Computed values

r2SCAN gives rhombohedral GaZn2Sr4 in #166 a principal EFG component V_zz at the Zn site of -0.22 ×10²¹ V/m², a η_Q(Zn) of 0.00, an abs(C_Q) for Zn of 0.664 MHz, a highest ν_NQR(Zn) of 0.199 MHz and a principal EFG component V_zz at the Ga site of 0.03 ×10²¹ V/m².